With LDA, we obtain for BS9Zn8 (R3m, no. 160) (far configuration) (remark: doubtful: it includes the strain energy of another functional's geometry) an interaction energy of the pair (negative for attraction) of -0.254 eV.

Calculations on Mg7Sc7P2Se12 (P1) (middle pair) with r²SCAN (remark: doubtful: the reference from which the result counts may be unsound) yield an interaction energy of the pair (negative for attraction) of 0.015 eV.

Calculations on Mg4MnNi7 (C222_1, no. 20) (intermediate defect pair) with HSE06 (remark: doubtful: it includes the strain energy of another functional's geometry) yield an interaction energy of the pair (negative for attraction) of 2.097 eV.

Calculations on LiRh4Sn7 (C2/m, no. 12) (small pair separation) with BLYP (remark: doubtful: it includes the strain energy of another functional's geometry) yield an interaction energy of the pair (negative for attraction) of 0.148 eV.